First-principles data

| crystal | space group | functional | result | observed |
|---|---|---|---|---|
| Li2Sb | P-62c | DFT-r2SCAN | density 3.79 g/cm³; energy above competing phases -5 meV/atom; cohesive energy 2.57 eV/atom; states at Fermi level 0.16 per eV per atom | density = 3.79 g/cm³ (Mg2Ga type, directly measured density) |
| BiSbB2O6 | P1 | DFT-r2SCAN | density 5.64 g/cm³; energy above competing phases 56 meV/atom; cohesive energy 5.37 eV/atom | - |
| Bi2TaLa3As3 | P63/mcm | DFT-r2SCAN | density 8.45 g/cm³; energy above competing phases 93 meV/atom; cohesive energy 4.82 eV/atom; states at Fermi level 0.16 per eV per atom | - |
| MnLi2N2 | P-3m1 | r2SCAN+rVV10 | density 3.93 g/cm³; cohesive energy 3.94 eV/atom | - |
| LuOF | R-3m | rev-vdW-DF2 | density 8.28 g/cm³; energy above competing phases 114 meV/atom | - |
| Be3As2 (beryllium arsenide) | P42/nmc | r2SCAN+rVV10 | density 3.99 g/cm³; cohesive energy 3.73 eV/atom | - |
| CoLiF4 | P21/c | r2SCAN+U | density 3.87 g/cm³; energy above competing phases 42 meV/atom | - |
| MnFe2O4 (Mn ferrite) | C2/m | r2SCAN+U | density 4.93 g/cm³ | MnFe2O4 (jacobsite, spinel, Fd-3m): density = 4.99 g/cm³ (298 K, X-ray diffraction) |
| NaOH (sodium hydroxide) | R3m | r2SCAN+rVV10 | density 2.29 g/cm³; energy above competing phases 47 meV/atom; cohesive energy 3.53 eV/atom | NaOH (Cmcm): density = 2.03 g/cm³, cohesive energy = 999.75 kJ/mol (298 K) |
| CuZr2 | I4/mcm | DFT-r2SCAN | density 7.17 g/cm³; energy above competing phases 18 meV/atom; cohesive energy 5.20 eV/atom; states at Fermi level 1.30 per eV per atom | - |
| Y2Li3As2P | P-3m1 | r2SCAN+rVV10 | density 4.16 g/cm³; energy above competing phases 134 meV/atom; cohesive energy 4.11 eV/atom | - |
| YbBi2Te4 | R-3m | r2SCAN+rVV10 | density 7.67 g/cm³; cohesive energy 3.18 eV/atom; states at Fermi level 0.17 per eV per atom | - |